[r2SCAN+SOC] HfRh4Zn2Ga (space group P4/mmm): N(E) within ~0.4 eV of EF = 0.229 states/eV per atom
[DFT (PBEsol)] Sr5Au2Sn5 (space group C2/m), neutral Sr vacancy (next to 1 Au, 8 Sn and 5 Sr), 36-atom cell: N(E) within ~0.4 eV of EF = 0.593 states/eV per atom
[hybrid DFT (HSE06)] Mn3Fe4 (space group R3), point defect Al_Fe (site 2 of 2), 1 in 20: N(E) within ~0.4 eV of EF = 0.358 states/eV per atom, spin polarisation near the Fermi level = -24.79 %, total spin magnetic moment of the cell = 118.8 μB, largest single-site spin moment (m_max) = 4.121 μB
[DFT (r2SCAN)] MnFeSi2 (space group Fm-3m), point defect Sb_Si, 1 in 16: N(E) within ~0.4 eV of EF = 0.709 states/eV per atom
[hybrid DFT (HSE06)] TiAu3Zn2 (space group P4/mmm), Li substituting for Zn, 1 in 8: N(E) within ~0.4 eV of EF = 0.339 states/eV per atom, spin polarisation near the Fermi level = 9.94 %, total spin magnetic moment of the cell = 4.625 μB, largest single-site spin moment (m_max) = 0.971 μB
[hybrid DFT (HSE06)] NbTi2Si3C6 (space group P3m1), point defect Sc_Ti (site 1 of 2), 1 in 6: N(E) within ~0.4 eV of EF = 0.118 states/eV per atom
[DFT (r2SCAN)] BaNi4O8 (space group R-3m), Bi substituting for Ni (site 1 of 2), 6.25% Bi: N(E) within ~0.4 eV of EF = 0.134 states/eV per atom, spin polarisation near the Fermi level = 80.45 %, total spin magnetic moment of the cell = 9 μB, largest single-site spin moment (m_max) = 0.839 μB
[hybrid DFT (HSE06)] BaRuO3 (space group P6_3mc) (remark: doubtful: the cell's symmetry or starting geometry may have kept it from a lower structure): N(E) within ~0.4 eV of EF = 0.439 states/eV per atom